DFT-r2SCAN gives GdMnAl4 in Pmma a G-modulus of 65 GPa and an elastic modulus (E) of 157 GPa. DFT-r2SCAN gives Ni3Ge4 in C2/m a G-modulus of 54 GPa and an elastic modulus (E) of 144 GPa. DFT-r2SCAN predicts that Ba4IrO6 in R-3c has a G-modulus of 38 GPa and an elastic modulus (E) of 99 GPa. DFT-r2SCAN gives Nb5Ru in Cmmm a G-modulus of 61 GPa and an elastic modulus (E) of 166 GPa.